First-principles data

1. Mg2Rh3In [P4/mmm]: r²SCAN G 74.0 GPa, E 189 GPa, Poisson coefficient 0.28, crystal density 8.52 g/cm³, hydrostatic bulk modulus 141 GPa, universal anisotropic index 0.20
2. Zr5TiAl3 [P6_3/mcm]: r²SCAN G 59.8 GPa, E 151 GPa, Poisson coefficient 0.26, crystal density 5.37 g/cm³, hydrostatic bulk modulus 106 GPa, universal anisotropic index 0.16
3. umangite (Cu3Se2): r²SCAN G 24.8 GPa, E 67.6 GPa, Poisson coefficient 0.36, crystal density 6.68 g/cm³, hydrostatic bulk modulus 82.2 GPa, universal anisotropic index 0.23; vs observed: density = 6.604 g/cm³ (umangite, X-ray density)
4. Mg3Rh8B6 [Fmmm]: r²SCAN G 84.5 GPa, E 219 GPa, Poisson coefficient 0.30, crystal density 7.45 g/cm³, hydrostatic bulk modulus 178 GPa, universal anisotropic index 0.51
5. TiGeSb [P4/nmm]: r²SCAN G 85.2 GPa, E 202 GPa, Poisson coefficient 0.19, crystal density 7.13 g/cm³, hydrostatic bulk modulus 107 GPa, universal anisotropic index 0.12
6. (C4H8N10)Cl2·2H2O [P-1]: r2SCAN+rVV10 G 9.4 GPa, E 24.2 GPa, Poisson coefficient 0.29, crystal density 1.74 g/cm³, hydrostatic bulk modulus 17.5 GPa, universal anisotropic index 9.1
7. BiInS3 [P2_1/m]: r2SCAN+rVV10 G 22.2 GPa, E 56.5 GPa, Poisson coefficient 0.27, crystal density 5.61 g/cm³, hydrostatic bulk modulus 37.3 GPa, universal anisotropic index 1.1
8. La2FeAl [Cm]: r²SCAN G 10.0 GPa, E 26.9 GPa, Poisson coefficient 0.34, crystal density 5.36 g/cm³, hydrostatic bulk modulus 25.1 GPa, universal anisotropic index 9.5